Simulation summary

* LaIrGe2Si (I4mm): r²SCAN+SOC near-Fermi-level density of states (DOS, window half-width ≈ 0.2 eV) 0.301 states/eV per atom
* trigonal GaCo2Ge2 (No. 164): r²SCAN+rVV10 near-Fermi-level density of states (DOS, window half-width ≈ 0.2 eV) 0.331 states/eV per atom
* MgYAl (P63/mmc), (10-10) surface, 4.4 Å film: HSEsol near-Fermi-level density of states (DOS, window half-width ≈ 0.2 eV) 0.778 states/eV per atom
* RhFe2Ti, film with its surfaces parallel to the (110) planes, thickness: approx. 8 Å: MS-B86bl (remark: doubtful) near-Fermi-level density of states (DOS, window half-width ≈ 0.2 eV) 0.680 states/eV per atom, spin polarization near the Fermi level -21.31 %, largest atomic spin magnetic moment 3.039 μ_B
* (100) tetragonal Al4CuCo2Ru surface (No. 139), d_slab = 3.9 Å: HSE03 (remark: doubtful) near-Fermi-level density of states (DOS, window half-width ≈ 0.2 eV) 0.214 states/eV per atom
* (110) cubic In2Ir surface (No. 225), d_slab = 4.5 Å: v2-sregTM near-Fermi-level density of states (DOS, window half-width ≈ 0.2 eV) 0.609 states/eV per atom
* TiTaAl (P63/mmc), (10-10) surface, 15.8 Å film: hybrid DFT (HSE06) near-Fermi-level density of states (DOS, window half-width ≈ 0.2 eV) 0.462 states/eV per atom
* Au6Pd2Hf, film with its surfaces parallel to the (100) planes, thickness ≈ 12 Å, indices referred to the ordered cell, Cu substituted for the outermost Au: DFT-PBEsol near-Fermi-level density of states (DOS, window half-width ≈ 0.2 eV) 0.418 states/eV per atom
* (101) tetragonal Al4Sc5La surface (No. 123), d_slab = 13.2 Å: rev-vdW-DF2 near-Fermi-level density of states (DOS, window half-width ≈ 0.2 eV) 0.909 states/eV per atom
* TiV5 (Cmmm), (100) surface, 10.8 Å film: DFT-PBEsol near-Fermi-level density of states (DOS, window half-width ≈ 0.2 eV) 1.657 states/eV per atom
* rhombohedral Fe2LaSi (No. 166): hybrid DFT (HSE06) near-Fermi-level density of states (DOS, window half-width ≈ 0.2 eV) 0.521 states/eV per atom, spin polarization near the Fermi level -54.06 %, largest atomic spin magnetic moment 2.695 μ_B
* (11-20) trigonal Al2Cu2Pt surface (No. 156), d_slab = 6.1 Å: DFT-PBEsol near-Fermi-level density of states (DOS, window half-width ≈ 0.2 eV) 0.431 states/eV per atom
* (11-20) trigonal AlGa2Ni3 surface (No. 164), d_slab = 8.1 Å: DFT-PBEsol near-Fermi-level density of states (DOS, window half-width ≈ 0.2 eV) 0.520 states/eV per atom
* Ti5GeSb2 (I4/mcm), (101) surface, 6.9 Å film: r²SCAN+D3(BJ)-ATM near-Fermi-level density of states (DOS, window half-width ≈ 0.2 eV) 1.124 states/eV per atom
* (010) orthorhombic Ga3FeMg2 surface (No. 63), d_slab = 8.5 Å: hybrid DFT (HSE06) near-Fermi-level density of states (DOS, window half-width ≈ 0.2 eV) 0.375 states/eV per atom
* (11-20) rhombohedral WNb3C4 surface (No. 166), d_slab = 7.8 Å: HSE12 near-Fermi-level density of states (DOS, window half-width ≈ 0.2 eV) 0.308 states/eV per atom
* (010) monoclinic Sn2Au3Pd2 surface (No. 12), d_slab = 7.0 Å: v2-sregTM (remark: doubtful) near-Fermi-level density of states (DOS, window half-width ≈ 0.2 eV) 0.414 states/eV per atom
* Pd2NiTe6 (P-31m), (10-10) surface, 11.9 Å film: r²SCAN+rVV10 (remark: doubtful) near-Fermi-level density of states (DOS, window half-width ≈ 0.2 eV) 0.486 states/eV per atom
* (110) tetragonal SnCu8 surface (No. 139), d_slab = 11.0 Å: r²SCAN+D3(BJ) near-Fermi-level density of states (DOS, window half-width ≈ 0.2 eV) 0.321 states/eV per atom
* orthorhombic BiNi2S (No. 51), 2D sheet, 1-layer slab: DFT (LDA) near-Fermi-level density of states (DOS, window half-width ≈ 0.2 eV) 0.554 states/eV per atom
* cubic PdBi2 (No. 225): MGGAC near-Fermi-level density of states (DOS, window half-width ≈ 0.2 eV) 0.355 states/eV per atom, average Fermi velocity 8.123 10⁵ m/s
* rhombohedral Ta2Hf2C3 (No. 160): DFT (r2SCAN) near-Fermi-level density of states (DOS, window half-width ≈ 0.2 eV) 0.312 states/eV per atom
* Pd2Au3CuSn6 (C2/m), (110) surface, 4.1 Å film: DFT-PBEsol near-Fermi-level density of states (DOS, window half-width ≈ 0.2 eV) 0.541 states/eV per atom
* In3Zr, film with its surfaces parallel to the (100) planes, thickness: approx. 11 Å: DFT (r2SCAN) near-Fermi-level density of states (DOS, window half-width ≈ 0.2 eV) 0.672 states/eV per atom